Q: What does optB88-vdW give for Mo1 Ti2 V3 (R-3m, no. 166)?
A: The volume is 15.3 Å3/atom.

Q: What does DFT (r2SCAN) give for scheelite-type yttrium orthovanadate (under biaxial strain of +2.4% in the (100) plane)?
A: The calculated minimum direct band gap is 3.066 eV.
In the lab, unstrained YVO4 (I41/amd) shows an optical gap of 4.0 eV (approximate absorption edge).

Task: estimate the vdW-DF result for Br6 H1 Pd1 (C2/m, no. 12).
Answer: N(E) within ~0.2 eV of E_F 1.067 states/eV per atom

Task: estimate the DFT-PBEsol result for B4 In1 Mn2 W1 (Pmmm, no. 47).
Answer: incompressibility 214 GPa

Task: estimate the DFT-PBEsol result for Au1 Ga1 U1 (P6_3/mmc, no. 194).
Answer: density 14.98 g/cm^3, mean NN distance 2.783 Å, cell parameter a 4.786 Å, unit-cell edge length c 5.643 Å and ⟨d⟩ from the Au site to its 11 NNs 2.959 Å

Q: What does DFT-PBEsol give for NiAuPd3In (P-6m2) (remark: doubtful: the average over energy may be far from the value at the Fermi level itself, and can even change the other way)?
A: The N(E) within ~0.2 eV of E_F is 0.492 states/eV per atom.

Task: estimate the GLLB-SC result for orthorhombic tin(II) selenide (Pnma, no. 62) (shear strain of +3.38% between the [010] and [001] directions).
Answer: effective mass of electrons 0.22 mₑ

Q: What does DFT (LDA) give for Cu1 Mg1 Ru1 Zn1 (Pmmm, no. 47) (under biaxial strain of +3.6% in the (001) plane)?
A: The volume is 13.7 Å3/atom.